Simulation summary

Compound & Symmetry & Case & Method & Remark & Result \\
\hline
solid Ta(C5H7N2)5 (C5H7N2 has SMILES Cc1cc(C)[n-]n1) & - & molecular crystal, space group P21/c, 4 formula units per primitive cell & PBE0-D4//rev-vdW-DF2 & the same calculation in rev-vdW-DF2 missed its lab check on differences between like compounds & energy of sublimation in the static-lattice approximation 147.9 kJ mol⁻¹; estimated sublimation enthalpy ΔH$_{sub}$ at 298 K (static ΔE$_{sub}$ − 2RT) 143.0 kJ mol⁻¹; D4 London dispersion contribution to the sublimation energy (no vibrations) 166.6 kJ mol⁻¹ \\
β-N$_{4}$Si$_{3}$ & - & Hf–O defect pair ($\mathrm{Hf_{Si}}$–$\mathrm{O_{i}}$), net spin 0 μB at charge 0 and 1 μB at charge -1 & HSE06 & one charge is never the lowest (negative U) & generalised configuration coordinate offset ΔQ between the 0 and -1 charge states 4.68 amu^½ Å; largest single-atom relaxation between charge states 0 and -1 0.72 Å \\
dissociative electron capture by gaseous HfF$_{4}$(AsH$_{3}$) to form atomic fluorine and HfF$_{3}$(AsH$_{3}$)⁻ (a loose cluster of fragments) & - & - & CCSD(T)//ωB97X-D3(BJ) & not checked against measurements & minimum energy thermochemically required for the reaction at 0 K 5.79 eV \\
Ge(111), with one Cl on each top Ge atom & - & etch step F(g) → F (on the site's own Ge), with none of the surface's bonds parted (the first reaction of F• near the Ge-Ge back bond of (*Ge)3GeCl), 1.25 nm² cell & r2SCAN+rVV10 & a state is metallic, and so sensitive to the k-mesh & ΔE$_{ZPE}$ for forming the product from the separated reactants 0.04 eV \\
4H-CSi & - & Cd substituting for Si ($\mathrm{Cd_{Si}}$), 4H polytype, charge -1, spin 1/2, on the hexagonal site of Si, about C1 symmetry, nucleus: Cd with 4 C at 2.13 to 2.22 Å, part of the defect, 2.22 Å from the atom with the most spin & HSE06 & the isotropic part lacks core polarization & smallest-magnitude principal value of the ¹¹¹Cd hyperfine tensor 130 MHz; middle-magnitude eigenvalue of the ¹¹¹Cd hyperfine tensor A 354 MHz; cadmium-111 principal hyperfine constant largest in magnitude 372 MHz \\
monoclinic HfO$_{2}$ & No. 14 & Sr–Li defect pair ($\mathrm{Sr_{Hf}}$–$\mathrm{Li_{i}}$), charge -1, atom: Li with 5 O at 1.84 to 2.12 Å and 2 Hf at 2.43 to 2.56 Å, part of the defect & PBEsol ΔSCF on r2SCAN geometries & such values missed their lab check, which had only other elements & Li 1s core-level binding energy shift relative to substitutional Li on the Hf site in charge state -3 0.41 eV \\
Ga$_{2}$O$_{3}$ (amorphous) & - & Ga atom (neighbours O at 1.89, 1.90, 1.91, 1.92 and 1.99 Å; nearest metal Ga at 2.76 Å; 4.85 Å from the defect) at an O vacancy holding one H (charge 0; as H on metal; the missing O was bonded to 3 Ga; nearest metals Ga at 2.0 Å, Ga at 2.1 Å, Ga at 2.1 Å, Ga at 3.0 Å and Ga at 3.2 Å) & LAK on r2SCAN geometries & not checked against measurements; a learned potential made the glass; the isotropic part lacks core polarization; this form is never the stable one in HSE06 & isotropic hyperfine coupling a$_{iso}$ of gallium-69 27.9 MHz; smallest-magnitude principal component of the ⁶⁹Ga HFC tensor 22.1 MHz; intermediate-magnitude principal value of the ⁶⁹Ga hyperfine tensor 22.4 MHz; largest-magnitude ⁶⁹Ga A-tensor principal component 39.2 MHz \\
cubic AsB & No. 216 & interstitial K ($\mathrm{K_{i}}$), in the lowest form on its migration path & HSE06 & not checked against measurements & isotropic elastic dipole in charge state +1 with the Fermi level at the VBM (positive for lattice expansion) 27.7 eV \\